Calculated properties

Calculations on an O atom (bonded to 1 In, 1 Ga and 2 Zn; 2.67 Å from the defect) at an O vacancy holding one H (charge +1; as H on metal; the missing O was bonded to 2 In, 1 Ga and 1 Zn; nearest metals Ga at 2.0 Å, In at 2.0 Å, In at 2.5 Å, Zn at 2.8 Å and Zn at 3.5 Å) in low-density amorphous structure of InGaZnO4 at 4.75 grams per cubic centimetre with r2SCAN (remark: not checked against measurements; a learned potential made the glass; without the cell's charged background, about 0.2 eV higher per unit of positive charge; with the core hole its sign may differ) yield an initial-state chemical shift of the O 1s binding energy from its mean in the defect-free film of 0.75 eV and a ΔE_B(O 1s, initial state) with respect to the same site in the defect-free cell of 0.37 eV.